DFT results

Task: estimate the PBEsol result for NiAl12 [Im-3].
Answer: DOS near E_F (about ±0.4 eV) 0.398 states/eV per atom

Task: estimate the r2SCAN+SOC result for the neutral V_N defect (site 2 of 5) in Hf3ZrTiN5 [R3m] (40-atom cell).
Answer: DOS near E_F (about ±0.4 eV) 0.336 states/eV per atom

Task: estimate the PBEsol result for the As_Al defect in L21 TaCo2Al (1 in 8).
Answer: DOS near E_F (about ±0.4 eV) 0.633 states/eV per atom, spin polarisation of the electronic states near the Fermi level -26.70 %, total magnetic moment per cell 15.98 μB and largest atomic spin magnetic moment 1.002 μB

Q: What does r2SCAN+SOC give for Nb12Cu3Pb [Fm-3]?
A: The DOS near E_F (about ±0.4 eV) is 1.192 states/eV per atom.

Task: estimate the LDA result for Mg2La2Sb2O [I4/mmm].
Answer: DOS near E_F (about ±0.4 eV) 0.479 states/eV per atom

Task: estimate the HSE06 result for the neutral Ta_Mo defect (site 5 of 5) in TaWMo5 [I4mm] (35-atom cell).
Answer: DOS near E_F (about ±0.4 eV) 0.347 states/eV per atom

Task: estimate the SG4 result for Y4Ga2O [I4/mmm].
Answer: DOS near E_F (about ±0.4 eV) 0.575 states/eV per atom

Q: What does HISS+SOC give for the neutral Al_Ta defect in Ta2CoAl3 [R-3m] (24-atom cell) (remark: doubtful: the run may have ended in a false, metastable or unconverged electronic or spin state)?
A: The DOS near E_F (about ±0.4 eV) is 0.332 states/eV per atom.

Task: estimate the HSE06 result for the Na_Ta defect in anti-CdI2-type tantalum hemicarbide (1 in 18).
Answer: DOS near E_F (about ±0.4 eV) 0.239 states/eV per atom

Task: estimate the PBEsol result for the Sc_Zr defect in cubic Laves phase ZrMo2 (1 in 8).
Answer: DOS near E_F (about ±0.4 eV) 0.664 states/eV per atom

Q: What does HSE06 give for the Pb_Mo defect in Zr6MoAg [C2/m] (1 in 4)?
A: The DOS near E_F (about ±0.4 eV) is 0.807 states/eV per atom.

Task: estimate the HSE06 result for the Ag_Pt defect (next to 6 Te) in Pt2Te3 [C2/m] (1 in 12).
Answer: DOS near E_F (about ±0.4 eV) 0.320 states/eV per atom

Q: What does r2SCAN+rVV10 give for the neutral V_Al defect (13-fold site) in CoAl3 [Cmcm] (24-atom cell) (remark: doubtful: a missing or small moment may come from starting with too little spin, or none)?
A: The DOS near E_F (about ±0.4 eV) is 0.375 states/eV per atom.

Task: estimate the r²SCAN result for the Hf_Nb defect (next to 8 Nb) in Nb3Ru [Fm-3m] (1 in 24) (remark: doubtful: the k-mesh, or the interpolation on it, may be too coarse).
Answer: DOS near E_F (about ±0.4 eV) 0.616 states/eV per atom

Q: What does HSEsol give for the neutral Mg_Ni defect in MgNi4Al8 [C2/m] (26-atom cell)?
A: The DOS near E_F (about ±0.4 eV) is 0.235 states/eV per atom.

Q: What does optB88-vdW give for Hf2MnB2 [P4/mbm]?
A: The DOS near E_F (about ±0.4 eV) is 0.431 states/eV per atom.

Task: estimate the PBEsol result for the Ir_Co defect in TaNbCo [Fmmm] (1 in 12).
Answer: DOS near E_F (about ±0.4 eV) 0.959 states/eV per atom

Task: estimate the LDA result for a neutral Au vacancy in YRhAu2 [P4/mmm] (32-atom cell).
Answer: DOS near E_F (about ±0.4 eV) 0.182 states/eV per atom

Q: What does BEEF-vdW give for a neutral W-on-Ta antisite in TaW2Mo4 [I4mm] (35-atom cell)?
A: The DOS near E_F (about ±0.4 eV) is 0.505 states/eV per atom.

Q: What does PBEsol give for the Zn_Ge defect (4-fold site) in Sc2Ni4GaGe3 [P-4m2] (1 in 12)?
A: The DOS near E_F (about ±0.4 eV) is 0.652 states/eV per atom.

Task: estimate the HSE12s result for the S_Se defect (3-fold site) in ScSe5 [Cmcm] (1 in 30) (remark: doubtful: the cells may differ in a second way, such as a distortion that only some of them made, so their differences needn't come from the stated change).
Answer: DOS near E_F (about ±0.4 eV) 0.321 states/eV per atom

Q: What does PBEsol give for Se substituting for Te in CuSbTe [P213] (1 in 8)?
A: The DOS near E_F (about ±0.4 eV) is 0.458 states/eV per atom.

Task: estimate the LDA result for the Re_Pt defect (10-fold site) in Pt3Ge2 [Cmcm] (5.56% Re).
Answer: DOS near E_F (about ±0.4 eV) 0.439 states/eV per atom

Q: What does BEEF-vdW give for Ti3Cu [P4/mmm] (remark: doubtful: the average over energy may be far from the value at the Fermi level itself, and can even change the other way)?
A: The DOS near E_F (about ±0.4 eV) is 1.068 states/eV per atom.

Task: estimate the r²SCAN result for the neutral W_Mo defect (site 4 of 4) in W2Mo4C5Si [P3m1] (48-atom cell).
Answer: DOS near E_F (about ±0.4 eV) 0.319 states/eV per atom

Q: What does PBEsol give for Ru2Ir2Co5Pt [C2/m]?
A: The DOS near E_F (about ±0.4 eV) is 1.377 states/eV per atom, the spin polarisation of the electronic states near the Fermi level is -13.54 % and the largest atomic spin magnetic moment is 1.543 μB.

Q: What does r²SCAN give for the Zr_Ti defect in L12 TiIr3 [Pm-3m] (1 in 8)?
A: The DOS near E_F (about ±0.4 eV) is 0.705 states/eV per atom.

Task: estimate the MS1 result for the neutral V_Al defect in Ti4Al3 [Cmmm] (28-atom cell).
Answer: DOS near E_F (about ±0.4 eV) 0.714 states/eV per atom

Task: estimate the HSE06 result for IrRh3 [Pmmm].
Answer: DOS near E_F (about ±0.4 eV) 0.892 states/eV per atom

Q: What does r²SCAN give for BaCu4P2 [P2/m]?
A: The DOS near E_F (about ±0.4 eV) is 0.338 states/eV per atom.

Task: estimate the HSE06 result for the neutral V_Zn defect in ZrMoZn4 [F-43m] (24-atom cell).
Answer: DOS near E_F (about ±0.4 eV) 0.432 states/eV per atom

Q: What does r²SCAN give for Ca2PtAl3 [R-3m]?
A: The DOS near E_F (about ±0.4 eV) is 0.415 states/eV per atom.